a-InGaZnO4 (cooling rate 270 K/ps), In atom (bonded to 6 O; 2.37 Å from the defect) at an O vacancy (charge 0; the missing O was bonded to 1 In, 1 Ga and 2 Zn; nearest metals Zn at 1.7 Å, Zn at 1.7 Å, Ga at 1.7 Å, In at 2.4 Å and In at 3.4 Å); r²SCAN (remark: not checked against measurements; a learned potential made the glass; includes a lasting rearrangement of the glass; with the core hole its sign may differ); In 1s XPS binding energy shift (initial-state approximation) referenced to the mean of all In sites in the defect-free film: 0.07 eV; In 1s binding energy shift without final-state effects, relative to the same atom in the absence of the defect: -0.14 eV
amorphous 2:1:1 indium-gallium-zinc oxide, In atom (bonded to 5 O; 2.64 Å from the defect) at an O vacancy holding one H (charge -1; as H on metal; the missing O was bonded to 1 In, 1 Ga and 1 Zn; nearest metals In at 2.2 Å, In at 2.6 Å, Ga at 3.3 Å, Zn at 3.6 Å and Ga at 3.8 Å); r²SCAN (remark: not checked against measurements; a learned potential made the glass; it may ionize in a larger cell; metals trap two of the electrons, and in HSE06 such forms are almost never as stable as charge +1; includes a lasting rearrangement of the glass; without the cell's charged background, about 0.2 eV higher per unit of positive charge; with the core hole its sign may differ); In 1s XPS binding energy shift (initial-state approximation) referenced to the mean of all In sites in the defect-free film: 0.06 eV; In 1s binding energy shift without final-state effects, relative to the same atom in the absence of the defect: 0.27 eV
amorphous In-Ga-Zn oxide (In:Ga:Zn = 1:3:2), In atom (with a share of the trapped electrons; neighbours O at 2.08, 2.19 and 2.37 Å; nearest metal Ga at 2.71 Å; 2.96 Å from the defect) at an O vacancy holding one H (charge -1; as H on metal; the missing O was bonded to 1 In and 2 Ga; nearest metals Ga at 1.8 Å, Ga at 2.0 Å, Ga at 2.8 Å, In at 3.0 Å and Zn at 3.3 Å); r²SCAN (remark: not checked against measurements; a learned potential made the glass; metals trap two of the electrons, and in HSE06 such forms are almost never as stable as charge +1; includes a lasting rearrangement of the glass; without the cell's charged background, about 0.2 eV higher per unit of positive charge; with the core hole its sign may differ); In 1s XPS binding energy shift (initial-state approximation) referenced to the mean of all In sites in the defect-free film: 0.29 eV; In 1s binding energy shift without final-state effects, relative to the same atom in the absence of the defect: -0.14 eV
amorphous 4:2:3 indium-gallium-zinc oxide, In atom (bonded to 5 O; to 6 O without the defect; 3.96 Å from the defect) at an O vacancy (charge 0; the missing O was bonded to 1 In and 2 Ga; nearest metals Ga at 1.5 Å, In at 1.7 Å, Ga at 2.9 Å, In at 3.0 Å and Zn at 3.2 Å); r²SCAN (remark: not checked against measurements; a learned potential made the glass; with the core hole its sign may differ); In 1s XPS binding energy shift (initial-state approximation) referenced to the mean of all In sites in the defect-free film: 0.32 eV; In 1s binding energy shift without final-state effects, relative to the same atom in the absence of the defect: 0.10 eV